DFT results

NiSi(010) (clean surface, Pnma indexing, b = shortest axis), C atom (bonded to 3 H and O; one of 4 alike) of intact adsorbed Ti(OMe)4, coverage 0.89 per nm²; RPBE ΔSCF on r2SCAN+rVV10 geometries (remark: its lab check passed, but had no case like this; the thin slab distorts; the surface is metastable, as it has a lower form; partly dissociated, with a bond stretched by over 18%); BE(C 1s) relative to the Fermi edge with single-line experimental calibration 286.74 eV
Pb monomer on bare AlN(10-10); transition-state theory on rev-vdW-DF2 with r2SCAN+rVV10's prefactor (remark: the same calculation in r2SCAN+rVV10 missed its lab check on barriers; assumes that the spin changes freely along the path); adatom hop rate per path along the easy diffusion direction at 25 °C 5.1e+08 s⁻¹; adatom hop rate per path along the easy diffusion direction at 100 °C 2.7e+09 s⁻¹; adatom hop rate per path along the easy diffusion direction at 250 °C 1.8e+10 s⁻¹; adatom hop rate per path along the easy diffusion direction at 400 °C 5.1e+10 s⁻¹